- amorphous In-Ga-Zn-O (In:Ga:Zn = 5:1:6), Zn atom (with a share of the trapped electrons; neighbours O at 1.96, 1.98 and 2.01 Å; nearest metal Zn at 2.39 Å; 6.14 Å from the defect) at interstitial H (charge -1; as a hydroxyl; nearest metals Zn at 2.3 Å, Zn at 2.4 Å, Zn at 2.8 Å, Zn at 2.8 Å and In at 2.8 Å): LAK on r2SCAN geometries (remark: such values missed their lab check; a learned potential made the glass; it may ionize in a larger cell; metals trap two of the electrons, and in HSE06 such forms are almost never as stable as charge +1; includes a lasting rearrangement of the glass) quadrupole coupling C_Q of ⁶⁷Zn 11.3 MHz, field-gradient asymmetry η 0.52
- amorphous In-Ga-Zn oxide (In:Ga:Zn = 1:1:2), Zn atom (bonded to 4 O; 3.94 Å from the defect) at interstitial H (charge -1; as a hydroxyl; nearest metals Ga at 2.5 Å, Zn at 2.8 Å, In at 2.9 Å, Ga at 3.0 Å and Zn at 3.3 Å): LAK on r2SCAN geometries (remark: such values missed their lab check; a learned potential made the glass; metals trap two of the electrons, and in HSE06 such forms are almost never as stable as charge +1; includes a lasting rearrangement of the glass) quadrupole coupling C_Q of ⁶⁷Zn -29.4 MHz
- amorphous InGaZnO4 of low density (5.53 g/cm³), Zn atom (bonded to 4 O; 2.90 Å from the defect) at an O vacancy (charge +2; the missing O was bonded to 1 In and 2 Ga; nearest metals In at 2.3 Å, Ga at 2.5 Å, Zn at 2.9 Å, Ga at 3.1 Å and Ga at 3.5 Å): DFT-r2SCAN (remark: such values missed their lab check; a learned potential made the glass) quadrupole coupling C_Q of ⁶⁷Zn -10.9 MHz, field-gradient asymmetry η 0.35
- indium zinc oxide (amorphous, 1 In per 3 Zn), Zn atom (bonded to 3 O; 3.03 Å from the defect) at interstitial H (charge +1; as a hydroxyl; nearest metals Zn at 2.3 Å, In at 2.5 Å, Zn at 2.7 Å, Zn at 2.7 Å and Zn at 2.8 Å): LAK on r2SCAN geometries (remark: such values missed their lab check; a learned potential made the glass; includes a lasting rearrangement of the glass) quadrupole coupling C_Q of ⁶⁷Zn 51.7 MHz
- amorphous In-Ga-Zn oxide (In:Ga:Zn = 3:1:2), Zn atom (bonded to 4 O; 2.67 Å from the defect) at interstitial H (charge -1; as H on metal; nearest metals Zn at 1.6 Å, In at 2.1 Å, Zn at 2.6 Å, Zn at 2.7 Å and Zn at 3.1 Å): HSE06 on r2SCAN geometries (remark: such values missed their lab check; a learned potential made the glass; usually not the lowest form at this charge) quadrupole coupling C_Q of ⁶⁷Zn 34.1 MHz
- gallium zinc oxide (amorphous, 1 Ga per 5 Zn), Zn atom (bonded to 3 O; 3.66 Å from the defect) at an O vacancy holding one H (charge +1; as H on metal; the missing O was bonded to 4 Zn; nearest metals Zn at 1.8 Å, Zn at 1.9 Å, Zn at 1.9 Å, Zn at 2.7 Å and Ga at 3.8 Å): HSE06 on r2SCAN geometries (remark: such values missed their lab check; a learned potential made the glass) quadrupole coupling C_Q of ⁶⁷Zn 59.7 MHz
- amorphous In-Ga-Zn oxide (In:Ga:Zn = 2:1:3), Zn atom (bonded to 4 O; to 5 O without the defect; 2.30 Å from the defect) at interstitial H (charge -1; as a hydroxyl; nearest metals Zn at 2.3 Å, Zn at 2.4 Å, Zn at 2.5 Å, In at 2.5 Å and Zn at 2.7 Å): DFT-r2SCAN (remark: such values missed their lab check; a learned potential made the glass; it may ionize in a larger cell; metals trap two of the electrons, and in HSE06 such forms are almost never as stable as charge +1; includes a lasting rearrangement of the glass) quadrupole coupling C_Q of ⁶⁷Zn 13.8 MHz, field-gradient asymmetry η 0.52
- amorphous In-Ga-Zn oxide (In:Ga:Zn = 2:1:1), Zn atom (neighbours O at 1.98, 2.00, 2.11, 2.14 and 2.24 Å; nearest metal Ga at 2.85 Å; 2.56 Å from the defect) at interstitial H (charge +1; as a hydroxyl; nearest metals Ga at 2.4 Å, In at 2.5 Å, Zn at 2.6 Å, In at 2.6 Å and Zn at 3.0 Å): LAK on r2SCAN geometries (remark: such values missed their lab check; a learned potential made the glass) quadrupole coupling C_Q of ⁶⁷Zn -9.2 MHz, field-gradient asymmetry η 0.64
- amorphous In-Ga-Zn-O (In:Ga:Zn = 2:2:1), Zn atom (bonded to 4 O at 1.92 to 2.06 Å), undefected host, quenched structure no. 2: LAK on r2SCAN geometries (remark: such values missed their lab check; a learned potential made the glass; the sign means little, as η is near 1) quadrupole coupling C_Q of ⁶⁷Zn 26.6 MHz
- gallium zinc oxide (amorphous, 5 Ga per 1 Zn), Zn atom (bonded to 3 O; to 4 O without the defect; 3.97 Å from the defect) at an O vacancy holding one H (charge +1; as H on metal; the missing O was bonded to 3 Ga; nearest metals Ga at 1.7 Å, Ga at 1.8 Å, Ga at 2.2 Å, Ga at 3.5 Å and Ga at 3.5 Å): LAK on r2SCAN geometries (remark: such values missed their lab check; a learned potential made the glass) quadrupole coupling C_Q of ⁶⁷Zn 45.9 MHz
- amorphous In-Ga-Zn-O (In:Ga:Zn = 4:2:3), Zn atom (bonded to 5 O at 1.94 to 2.17 Å), undefected host, quenched structure no. 5: HSE06 on r2SCAN geometries (remark: such values missed their lab check; a learned potential made the glass) quadrupole coupling C_Q of ⁶⁷Zn -9.9 MHz
- amorphous In-Ga-Zn oxide (In:Ga:Zn = 1:3:2), Zn atom (bonded to 4 O; 3.63 Å from the defect) at interstitial H (charge -1; as a hydroxyl; nearest metals Zn at 2.4 Å, In at 2.7 Å, In at 2.8 Å, Ga at 2.8 Å and Ga at 3.0 Å): DFT-r2SCAN (remark: such values missed their lab check; a learned potential made the glass; it may ionize in a larger cell; metals trap two of the electrons, and in HSE06 such forms are almost never as stable as charge +1) quadrupole coupling C_Q of ⁶⁷Zn 17.8 MHz, field-gradient asymmetry η 0.58
- gallium zinc oxide (amorphous, 1 Ga per 1 Zn), Zn atom (bonded to 5 O; 3.76 Å from the defect) at interstitial H (charge -1; as H on metal; nearest metals Ga at 1.6 Å, Zn at 2.4 Å, Ga at 3.0 Å, Ga at 3.2 Å and Zn at 3.3 Å): HSE06 on r2SCAN geometries (remark: such values missed their lab check; a learned potential made the glass; usually not the lowest form at this charge) quadrupole coupling C_Q of ⁶⁷Zn 25.5 MHz
- amorphous In-Ga-Zn-O (In:Ga:Zn = 2:1:2), Zn atom (bonded to 4 O; 2.68 Å from the defect) at interstitial H (charge -1; as a hydroxyl; nearest metals Ga at 2.5 Å, Ga at 2.6 Å, Zn at 2.7 Å, Zn at 2.7 Å and Zn at 3.0 Å): HSE06 on r2SCAN geometries (remark: such values missed their lab check; a learned potential made the glass; it may ionize in a larger cell; metals trap two of the electrons, and in HSE06 such forms are almost never as stable as charge +1; includes a lasting rearrangement of the glass) quadrupole coupling C_Q of ⁶⁷Zn 14.5 MHz
- amorphous In-Ga-Zn-O (In:Ga:Zn = 1:3:6), Zn atom (bonded to 4 O; 2.54 Å from the defect) at an O vacancy (charge +2; the missing O was bonded to 4 Zn; nearest metals Zn at 2.2 Å, Zn at 2.3 Å, Zn at 2.5 Å, Zn at 2.6 Å and Zn at 2.7 Å): DFT-r2SCAN (remark: such values missed their lab check; a learned potential made the glass) quadrupole coupling C_Q of ⁶⁷Zn 31.8 MHz, field-gradient asymmetry η 0.07
- amorphous In-Ga-Zn-O (In:Ga:Zn = 5:1:3), Zn atom (bonded to 5 O; to 4 O without the defect; 3.30 Å from the defect) at interstitial H (charge -1; as a hydroxyl; nearest metals Zn at 2.7 Å, In at 2.8 Å, In at 2.8 Å, In at 2.8 Å and Zn at 2.9 Å): LAK on r2SCAN geometries (remark: such values missed their lab check; a learned potential made the glass; it may ionize in a larger cell; metals trap two of the electrons, and in HSE06 such forms are almost never as stable as charge +1; includes a lasting rearrangement of the glass) quadrupole coupling C_Q of ⁶⁷Zn 17.4 MHz